r²SCAN gives Sc$_3$RhRu$_2$Ge$_3$ (space group Amm2) a D(E) averaged from about 0.2 eV below to about 0.2 eV above E$_F$ of 0.397 states/eV per atom.

HSE predicts that Hf$_5$Cd$_4$Al (space group P4/mmm) (+1% biaxial strain parallel to (001)) has a D(E) averaged from about 0.2 eV below to about 0.2 eV above E$_F$ of 0.725 states/eV per atom and an average in-plane stress (tensile positive) of 0.582 GPa.

r²SCAN gives CoRu$_7$ (space group Fm$\bar{3}$m) a D(E) averaged from about 0.2 eV below to about 0.2 eV above E$_F$ of 0.981 states/eV per atom.

TPSS predicts that S (space group P42/mnm) (at 4 GPa) (remark: doubtful) has a D(E) averaged from about 0.2 eV below to about 0.2 eV above E$_F$ of 0.517 states/eV per atom and an average v$_F$ of 5.776 10⁵ m/s.